Crystal  Case  Method  Remark  Result
alpha-cristobalite SiO2 (101) surface, single silanol coverage 4.9 /nm²  reaction O-SiH(NMe2)2* + O → O-SiH(NMe2)(NMeCH2)* + OH (hydrogen abstraction by a radical; following O-H* + SiH(NMe2)3 → O-SiH(NMe2)2* + HNMe2; the grafted Si is bonded to one O of the surface), 1.63 nm² cell  r2SCAN+rVV10  -  zero-point vibrational energy (ZPVE) correction to the reaction energy between separated reactants and separated products -0.13 eV
(2×1) Si(100) with H on every dimer atom, one each  etch step F2(g) → F (on a further Si and a further Si) + F (on its neighbour Si), with the surface's Si-Si parted (the first reaction of F2 near the Si-Si back bond of (*Ge)(*Si)(*SiH)SiH; Ge in place of one of the site's Si neighbours), 1.18 nm² cell  r2SCAN+rVV10  -  zero-point contribution to the reaction energy, referenced to the separated reactants and taken to the product 0.04 eV
(2×1) Ge(100) with Cl on every dimer atom, one each  etch step (*Ge)GeCl3 + Cl2(g) → *GeCl + GeCl4(g) (Cl2 breaking the last Ge-Ge back bond; once the site has reacted with 2 Cl2), 1.28 nm² cell  r2SCAN+rVV10  includes the strain of a crowded layer  zero-point vibrational energy correction to the overall reaction energy, separated reactants to separated products 0.03 eV
amorphous HfO2 with an unpassivated surface  etch step ClF3(g) → ClF (near the surface, with no covalent bond to it) + F (on 1 Hf) + F (on 1 O) (ClF3 breaking its Cl-F bond), 1.19 nm² cell  r2SCAN+rVV10  one patch of a glass that a learned potential made  zero-point contribution to the reaction energy, referenced to the separated reactants and taken to the product -0.01 eV
uncovered Ru(0001) surface  reaction MoCl4* → MoCl3* + Cl* (further dissociation; following MoCl5 → MoCl4* + Cl*; the grafted Mo is bonded to one Ru of the surface), 1.01 nm² cell  r2SCAN+rVV10  other bonds change too  zero-point correction to ΔE_rxn 0.00 eV
AlN(0001), with three F for every four top Al atoms  etch step *AlF2 + HF(g) → *AlF2-F + H (on 1 N) (HF splitting its H-F bond), 1.00 nm² cell  r2SCAN+rVV10  other bonds change too; the polar slab has an unscreened field; the product isn't quite the equation's  vibrational zero-point correction to the product energy with respect to the infinitely separated reactants 0.15 eV
bare θ-TaN(0001), ending in Ta  etch step HCl(g) → Cl (on 3 Ta) + H (on 3 Ta) (HCl breaking its H-Cl bond), 0.89 nm² cell  r2SCAN+rVV10  its electronic state is in doubt; the surface is metastable, as it has a lower form  zero-point contribution to the reaction energy, referenced to the separated reactants and taken to the product 0.05 eV
pristine α-Al2O3(1-102)  etch step HF(g) → F (on 1 Al) + H (on 1 O) (HF splitting its H-F bond, starting over Al and O), 1.22 nm² cell  r2SCAN+rVV10  -  vibrational zero-point correction to the product energy with respect to the infinitely separated reactants 0.12 eV
4H-polytype SiC, (000-1) surface with bilayer steps, remaining dangling bonds terminated by H  reaction SiHCl(g) → SiHCl* (addition to dangling bonds; one Si atom bonds to the bare site) at a bare Si atom at a step's edge, a neighbouring Si bears H, 2.62 nm² cell  r2SCAN+rVV10  -  ΔE_ZPE of the product state, referenced to the separated reactants 0.08 eV
β-Si3N4(0001) with NH2 and NH coverages of 6.0 and 6.0 nm⁻²  etch step (*N)2SiF2 + MeOH(g) → (*N)SiF2(OCH3) + *NH (MeOH breaking the Si-N back bond; once the site has reacted with 1 HF; the site also has a dative bond to *NH2), 1.50 nm² cell  r2SCAN+rVV10  other bonds change too  vibrational zero-point correction to the product energy with respect to the infinitely separated reactants 0.04 eV
Si2N2O in the amorphous state  reaction Si-O + NH3 → Si-NH2 + H-O of one molecule with one Si-O bond, at one 1.67 Å bond picked for a low product, with the attacked Si bonded to 2 O and 2 N, and the leaving O to 2 Si at an angle of 89° to the bond  r2SCAN+rVV10  a learned potential made the glass; other bonds change too  ZPE(products) − ZPE(free reactant molecule) − ZPE(empty glass) 0.15 eV
bare MgO(100)  etch step *OH + *OH → *O + H2O(g) (H2O forming from OH and a neighbouring OH; once the site has reacted with 2 HCl), 1.41 nm² cell  r2SCAN+rVV10  the initial surface may have a lower form  zero-point correction to the reaction energy (to the separated products) -0.07 eV
otherwise H-passivated Si(001)-2×1 surface with non-rebonded SB steps  reaction Cl* + H* → HCl(g) (recombinative desorption) at two neighbouring atoms of a step's edge (Ge-Cl and Ge-H), 4.73 nm² cell  r2SCAN+rVV10  a state with two lone dangling bonds may have a lower, spin-polarized form; its electronic state is in doubt  ΔZPE of reaction (to separated products) -0.06 eV
uncovered Rh(111) surface  reaction W(CO)5* → W(CO)4* + CO* (further dissociation; following W(CO)6 → W(CO)5* + CO*; the grafted W is bonded to four Rh of the surface), 0.99 nm² cell  r2SCAN+rVV10  r2SCAN+rVV10's magnetism here may be an artefact; the reference surface isn't in its lowest form  zero-point correction to ΔE_rxn -0.01 eV